Calculated properties

## Co2OsGe2As4 in P21/c
DFT (r2SCAN) results
shear modulus G: 101 GPa
E: 247 GPa

## MnHfO3 in R-3
DFT (r2SCAN) results
ρ: 7.72 g/cm3
energy relative to the most stable decomposition products: 54 meV atom⁻¹
atomisation energy per atom: 6.61 eV atom⁻¹

## Li3CuGa4Si8O24 in P1
DFT (r2SCAN) results
ρ: 3.97 g/cm3
energy relative to the most stable decomposition products: 37 meV atom⁻¹
atomisation energy per atom: 5.75 eV atom⁻¹

## HfZr3O8 in P1
DFT (r2SCAN) results
shear modulus G: 109 GPa
E: 280 GPa